Calculated properties

Crystal & Space group & Functional & Calculated band gap [eV] \\
\hline
CdSnS2 & P4mm & MS2 & 0.00 \\
AlBN2 & P3m1 & HSE06@PBE & 3.05 \\